Simulation summary

formula  case  theory  remark  shortest Mn-Mo distance [Å]  shortest Mn-Mn distance [Å]  Bader charge of the Mn solute [e]  expansion normal to the boundary, relative to the clean one [Å]  magnetic moment of the Mn solute [μB]
Mn-decorated Σ3 (112)[1-10] coherent twin boundary of bcc Mo  replacing Mo, 8.22 solute atoms per nm²  r2SCAN meta-GGA  the solute changed the boundary's structure  2.65  2.73  0.25  -0.10  3.48